Simulation summary

## Li11ZrSb5 (Cm)
DFT (r2SCAN) results
highest e31,f of a substrate-clamped film: 0.22 C/m2